Task: estimate the ωB97M-V/C-PCM//B3LYP-D4 result for the aqueous cleavage of the Ge-O bond of Ge(SiH3)3-OH (a cluster model of SiGe) by OH⁻ (3 further explicit waters, etchant at 1 mol/L, associative path) (remark: this method missed its lab check).
Answer: Gibbs free energy barrier at 25 °C (largest rise from the reactants or any preceding minimum) 28.3 kJ mol⁻¹ and log10 k (Eyring, per bond, k in s⁻¹, 25 °C, 1 M etchant) 7.8

Q: What does ωB97M-V/SMD//B3LYP-D4 give for Sc–N bond cleavage in Sc(OH)F(H2O)-NHSc(OH)2(H2O) (a cluster model of ScN) by HF together with H3O⁺ in aqueous solution (3 further explicit waters, etchant at 1 mol/L, its parts already together, a path on which the metal first binds the new group) (remark: this method missed its lab check; the metal has fewer neighbors than in many solids, so may react far more easily than its film; the metal may hold too few waters; ωB97M-V's barriers on metals are below measured ones; forms with a further bridge, which can be much lower, were left out)?
A: The Gibbs free energy barrier at 25 °C (largest rise from the reactants or any preceding minimum) is 58.7 kJ mol⁻¹ and the log10(k_Eyring/s⁻¹) per bond at 25 °C with 1 mol/L pre-associated etchant is 2.5.